DFT results

tetragonal PdPtFeNb (space group I-4m2) by PET-OMat-S (machine-learned potential) -> bulk modulus 184 GPa
tetragonal Cu4Sc3Y (space group P4/mmm) by SevenNet-0 (machine-learned potential) -> bulk modulus 86 GPa
orthorhombic AlGa2InSb4 (space group Amm2) by PET-OMat-S (machine-learned potential) -> bulk modulus 43 GPa
HfIr2In (space group P4/mmm) by PET-OMat-S (machine-learned potential) -> bulk modulus 197 GPa
hexagonal AgCaSb (space group P63mc) by PET-OMAD-S (machine-learned potential) -> bulk modulus 56 GPa
monoclinic Nb3TiB4 (space group Cm) by HSE06 -> bulk modulus 272 GPa
tetragonal InSbS4 (space group I-4) by GGA-PBEsol -> bulk modulus 13 GPa
orthorhombic Ga3Co3Mn3NbTa2 (space group Imm2) by GGA-PBEsol -> bulk modulus 232 GPa
Ru6ZnSi (space group P4/mmm) by PET-OMat-S (machine-learned potential) -> bulk modulus 245 GPa
triclinic Y4SeS5 (space group P-1) by PET-OMat-S (machine-learned potential) -> bulk modulus 50 GPa
orthorhombic NiPtRu2 (space group Cmmm) by GGA-PBEsol -> bulk modulus 300 GPa
YBi3O4Se2 (space group Amm2) by GGA-PBEsol -> bulk modulus 85 GPa
tetragonal ZnPdLaGe2 (space group I-4m2) by GGA-PBEsol -> bulk modulus 105 GPa
Nb2Au3 (space group Immm) by GGA-PBEsol -> bulk modulus 200 GPa
tetragonal GaAgMg2Te4 (space group I-42m) by GGA-PBEsol -> bulk modulus 42 GPa
monoclinic CaO4 (space group P2/m) by rVV10 -> bulk modulus 50 GPa
tetragonal Cd4SeSPo2 (space group I-4) by GGA-PBEsol -> bulk modulus 45 GPa
hexagonal AuCaAs (space group P63mc) by GGA-PBEsol -> bulk modulus 64 GPa
tetragonal AlPt5 (space group P4/mmm) by HSE06 -> bulk modulus 250 GPa
monoclinic Sr2ZnPBi (space group P21/m) by GGA-PBEsol -> bulk modulus 34 GPa
tetragonal Bi3Mg4Rb (space group P4/mmm) by PET-OMat-S (machine-learned potential) -> bulk modulus 19 GPa
cubic GaNi2V (space group Fm-3m) by GGA-PBEsol -> bulk modulus 206 GPa
cubic NbAlSrBaO6 (space group F-43m) by vdW-DF3-opt1 -> bulk modulus 177 GPa
cubic MnCrNb2 (space group Fm-3m) by r²SCAN -> bulk modulus 225 GPa
Y4GaN5 (space group Immm) by GGA-PBEsol -> bulk modulus 171 GPa
cubic LuNa3O3 (space group Pm-3m) by GGA-PBEsol -> bulk modulus 93 GPa
cubic InSc3O (space group Pm-3m) by LDA -> bulk modulus 118 GPa
tetragonal Ga5RhLa (space group P4/mmm) by GGA-PBEsol -> bulk modulus 90 GPa
SnGe7As8Se8 (space group P2) by rVV10 -> bulk modulus 28 GPa
Hf2MoN (space group Immm) by SevenNet-l3i5 (machine-learned potential) -> bulk modulus 187 GPa
rhombohedral SnHfLaNaO6 (space group R3) by r²SCAN -> bulk modulus 159 GPa
orthorhombic Mo2WTaAs4 (space group Amm2) by GGA-PBEsol -> bulk modulus 202 GPa